Task: estimate the PBEsol result for As_Ge (site 5 of 5) in SiGe (space group Cm, no. 8) (1 in 15).
Answer: substitution energy E_sub 0.54 eV

Q: What does MACE-MPA-0 (machine-learned potential) give for Se_S (site 2 of 3) in Ti3LiS6 (space group P-3m1, no. 164) (1 in 18) (remark: doubtful: it includes the strain energy of another functional's geometry)?
A: The substitution energy E_sub is 0.19 eV.

Task: estimate the PBE result for Zr substituting for Na in NaBi (space group P4/mmm) (1 in 16) (remark: doubtful).
Answer: substitution energy E_sub 0.18 eV

Q: What does PBEsol give for Fe substituting for V in Ta2VO6 (space group P42/mnm) (1 in 4) (remark: not the ground state; doubtful)?
A: The substitution energy E_sub is 1.93 eV.

Q: What does PBE give for Sn_Al (next to 8 Al and 4 Ti) in AlGaTi (space group I-4m2, no. 119) (1 in 8)?
A: The substitution energy E_sub is 1.07 eV.

Q: What does MS2 give for Hg_Al in In3AlP4 (space group P-43m, no. 215) (1 in 4) (remark: doubtful: it includes the strain energy of another functional's geometry)?
A: The substitution energy E_sub is 2.71 eV.

Q: What does PBEsol give for S_N (next to 3 Sc and 3 Y) in AlScYN3 (space group P3m1, no. 156) (1 in 12) (remark: doubtful: it includes the strain energy of another functional's geometry)?
A: The substitution energy E_sub is 1.51 eV.

Q: What does r2SCAN give for Mg substituting for Si (site 6 of 8) in GeSi4 (space group Cm) (1 in 24)?
A: The substitution energy E_sub is 2.28 eV.

Task: estimate the WC result for Zn substituting for Mg in ilmenite-type MgGeO3 (space group R-3) (1 in 8) (remark: doubtful: it includes the strain energy of another functional's geometry).
Answer: substitution energy E_sub 2.74 eV

Q: What does PBE give for vanadium incorporated on the W sublattice (site 3 of 3) in MoW3O12 (space group P4, no. 75) (1 in 6) (remark: doubtful)?
A: The substitution energy E_sub is 1.75 eV.

Task: estimate the MACE-MPA-0 (machine-learned potential) result for B_C in InNbTiC (space group P-6m2, no. 187) (1 in 8).
Answer: substitution energy E_sub 0.79 eV

Q: What does LDA give for Ti substituting for Cr in C15 NbCr2 (space group Fd-3m) (1 in 16) (remark: doubtful: it includes the strain energy of another functional's geometry)?
A: The substitution energy E_sub is -0.15 eV.

Task: estimate the PBE result for Zr_Hf (4-fold site) in Hf3Ge2 (space group P4/mbm, no. 127) (1 in 18).
Answer: substitution energy E_sub -0.16 eV

Q: What does PBE give for Mg_Si (next to 4 Si) in Ge2Si5C (space group I-4, no. 82) (1 in 20)?
A: The substitution energy E_sub is 2.27 eV.

Q: What does PBE give for Sn_Al in CsCl-type iron monoaluminide (1 in 16)?
A: The substitution energy E_sub is 1.38 eV.

Task: estimate the PBEsol result for Ag_Zn in Zn4Li4As3P (space group P-43m, no. 215) (1 in 8).
Answer: substitution energy E_sub 0.76 eV

Task: estimate the MACE-MPA-0 (machine-learned potential) result for Cd_Si in SiAl7 (space group P4/mmm, no. 123) (1 in 8).
Answer: substitution energy E_sub 0.18 eV

Q: What does r2SCAN give for Ba_K (10-fold site) in HgK4P2 (space group R-3m, no. 166) (1 in 16) (remark: doubtful)?
A: The substitution energy E_sub is -0.39 eV.

Task: estimate the LAK result for In substituting for Al (site 2 of 3) in Hf8Al3Ge (space group P422) (1 in 6) (remark: doubtful: it includes the strain energy of another functional's geometry).
Answer: substitution energy E_sub 1.22 eV

Q: What does PBEsol give for S_N (site 4 of 4) in Ga2InScN4 (space group Pm, no. 6) (1 in 16)?
A: The substitution energy E_sub is 0.75 eV.

Task: estimate the optB88-vdW result for Bi_Te (next to 3 Mo) in MoWS2Te2 (space group P3m1, no. 156) (1 in 8).
Answer: substitution energy E_sub 1.27 eV

Q: What does PBE give for P_C (site 1 of 2) in Si2CGe (space group P3m1, no. 156) (1 in 8)?
A: The substitution energy E_sub is -0.67 eV.

Task: estimate the r²SCAN+D3(BJ) result for In substituting for W in WMoSe3Te (space group P3m1) (1 in 4).
Answer: substitution energy E_sub 3.54 eV

Task: estimate the PBEsol+D3(BJ) result for F_O (next to 1 Cd and 3 Sn) in Sn2CdO3 (space group C2/m, no. 12) (1 in 18) (remark: doubtful: it includes the strain energy of another functional's geometry).
Answer: substitution energy E_sub 0.00 eV